Computed values

Formula & Case & Functional & Kinetic energy of the TiF2 along the normal (at 137.66 fs) [eV] & Kinetic energy of the TiF2 along the normal (at 171.34 fs) [eV] & Kinetic energy of the TiF2 along the normal (at 207.83 fs) [eV] \\
\hline
initially bare TiN(100), with N replaced by 3 F at 1.4 per nm² & recoil ejection of TiF2 from the surface, E$_{kick}$ = 9.158 eV away from the surface along its normal, on TiF$_{2}$ as a whole incl. bridging ligands, single run, 4 Ti-N and 4 F-Ti anchoring bonds, Ti 1.79 Å below the topmost atom, 0.71 nm² cell, 0 K & r2SCAN molecular dynamics & 1.06 & 0.89 & 0.77 \\